Computed values

Formula & Method & Remark & Result \\
\hline
amorphous As34Ge30Te36 & r²SCAN+rVV10 & a learned potential made the glass; this method failed its lab check; its conductivities tend to be low & k_AF (T = 300 K) 0.151 W/m·K; thermal diffusivity at 300 K 0.113 mm²/s \\
amorphous In71Sn18Al11 oxide & r²SCAN+rVV10 & a learned potential made the glass & Cahill minimum lattice thermal conductivity at 300 K 0.90 W/m·K; high-temperature limit of the Cahill-Pohl minimum thermal conductivity 1.0 W/m·K; longitudinal speed of sound 5.02 km s⁻¹; shear sound velocity 2.48 km s⁻¹ \\
amorphous 62.8HfO2-16.3Bi2O3-20.9SiO2 (mol%) & r²SCAN+rVV10 & a learned potential made the glass & harmonic specific heat at 100 K 0.129 J/(g K); harmonic specific heat at 150 K 0.184 J/(g K); harmonic specific heat at 200 K 0.226 J/(g K); harmonic specific heat at 250 K 0.258 J/(g K); harmonic specific heat at 300 K 0.282 J/(g K); harmonic specific heat at 400 K 0.313 J/(g K) \\
amorphous Si54N46 (ρ = 2.952 g/cm³) & r²SCAN+rVV10 & a learned potential made the glass; this method failed its lab check; its conductivities tend to be low & Allen–Feldman thermal conductivity κ_AF at T = 600 K 1.44 W/m·K \\